Si3Ge2Sn (010) surface (Cm), 4.0 Å film, hydrogen-capped
functional: PBEsol
surface energy referenced to the bulk and molecular H2: 0.243 J/m²

SiSn (100) surface (Pmna), 6.3 Å film, hydrogen-capped
functional: LDA
remark: doubtful: it includes the strain energy of another functional's geometry
surface energy referenced to the bulk and molecular H2: 0.060 J/m²

Si (010) surface (P21/m), 3.8 Å film, hydrogen-capped
functional: r2SCAN
surface energy referenced to the bulk and molecular H2: 0.095 J/m²

GeSi5 (010) surface (P21/m), 7.7 Å film, hydrogen-capped
functional: r2SCAN+rVV10
remark: doubtful: it includes the strain energy of another functional's geometry
surface energy referenced to the bulk and molecular H2: 0.267 J/m²

SnGe2 (001) surface (C2/m), 8.2 Å film, hydrogen-capped
functional: PET-MAD-S 1.6 (machine-learned potential)
surface energy referenced to the bulk and molecular H2: 0.448 J/m²

Ge (100) surface (P43212), 14.8 Å film, hydrogen-capped
functional: WC
remark: doubtful: it includes the strain energy of another functional's geometry
surface energy referenced to the bulk and molecular H2: 0.459 J/m²